Calculated properties

Pd₄CuIn (C2/m, No. 12) / r²SCAN+rVV10 / average volume per atom: 14.9 Å^3/atom
Nb₄VRu₃ (Cmmm, No. 65) / r2SCAN / average volume per atom: 15.7 Å^3/atom
CaAu₂Al (Pnma, No. 62) / PET-OMat-S (machine-learned potential) / average volume per atom: 20.8 Å^3/atom
BeZn2Te3 (P3m1) / r2SCAN / average volume per atom: 26.6 Å^3/atom
Pd2Ge2SeS (P21) / r2SCAN / average volume per atom: 18.0 Å^3/atom
Cu₁₂GaGe₃ (Fmm2, No. 42) / PBEsol / average volume per atom: 12.3 Å^3/atom
Sc2VFeO6 (P21/c) / PBEsol (remark: doubtful) / average volume per atom: 9.9 Å^3/atom
LiAuC₂ (P6̄m2, No. 187) / PBEsol / average volume per atom: 15.8 Å^3/atom
Hg5Se3Te2 (Imm2) / PET-OMAD-S+D3(BJ) (machine-learned potential) / average volume per atom: 29.9 Å^3/atom
Ba₄Sr₈MgIn₃ (I4mm, No. 107) / PET-OMat-S (machine-learned potential) / average volume per atom: 47.3 Å^3/atom
Ba₃SrZn₃F₁₄ (P31m, No. 157) / SevenNet-0+D3(BJ) (machine-learned potential) / average volume per atom: 15.3 Å^3/atom
Hf4N5 (I4/m) / r2SCAN / average volume per atom: 12.4 Å^3/atom